Computed values

compound & space group & system & functional & remark & phonon cutoff energy [meV] \\
\hline
Y$_2$NiRu$_3$ & R$\bar{3}$m & - & r²SCAN & - & 32 \\
ferroelectric LiNbO$_3$ & R3c & holes & PBEsol on HSE06 bands with spin–orbit coupling & The power factor isn't converged with the carriers' mesh of wavevectors; At their thermal speed the carriers would travel less than 0.5 nm between collisions, so transport in bands, which the calculation assumes, doesn't hold & 110 \\
ZrW2 & Fd-3m & - & PBEsol with spin–orbit coupling & - & 33 \\
L12 TaIr$_3$ & - & - & PBEsol with spin–orbit coupling & - & 27 \\
L21 Ni$_2$HfSn & - & - & PBEsol with spin–orbit coupling & - & 24 \\
HfNb$_{15}$ & Pm$\bar{3}$m & - & r²SCAN & - & 26 \\
Ta$_4$NbRh & Cmmm & - & PBEsol with spin–orbit coupling & - & 30 \\
NaPt$_3$B & P6/mmm & - & PBEsol with spin–orbit coupling & - & 78 \\
YCo$_2$Si$_2$ & I4/mmm & - & r²SCAN & - & 50 \\
Ru2B3 & P63/mmc & - & r²SCAN & - & 94 \\
NiRu3Al4 & Pmmm & - & r²SCAN & - & 51 \\
HfCuGe & I4/mmm & - & r²SCAN & - & 31 \\
La$_3$Se$_4$ & I$\bar{4}$3d & - & r²SCAN & - & 21 \\
NiPd$_2$Zn$_3$ & P4/mmm & - & r²SCAN & - & 30 \\
BaMg$_2$GaSi & I4mm & - & r²SCAN & - & 35 \\
MgZn2-type ZrRe$_2$ & - & - & r²SCAN & - & 30 \\